Calculated properties

gas-phase reaction CH2CHNCH2 → CH2NH + C2H2
functional: r2SCAN+rVV10//PBE0-D3(BJ)
remark: not checked against measurements
molar reaction enthalpy at 298 K: 178.4 kJ mol⁻¹

gas-phase reaction Al(CH3CH(CH3)O)(CH3)2 + Si(CH3)(OSiH3)3 → Al(CH3)3 + Si(OSiH3)3(OCH(CH3)2), second reactant: a molecular model of a methyl; surface modeled: a low-k organosilicate
functional: r2SCAN-D4//ωB97X-D3(BJ)
remark: not checked against measurements
ΔH of reaction at 298 K: 33.3 kJ mol⁻¹

gas-phase reaction SiH3Br → SiH3 + Br
functional: rev-vdW-DF2//PBE0-D3(BJ)
remark: not checked against measurements
molar reaction enthalpy at 298 K: 372.7 kJ mol⁻¹

gas-phase reaction Ir(MeCp)(chd) → Ir(MeCp) + chd, chd: 1,3-cyclohexadiene
functional: r2SCAN-D4//PBE0-D3(BJ)
remark: not checked against measurements
molar reaction enthalpy at 298 K: 453.3 kJ mol⁻¹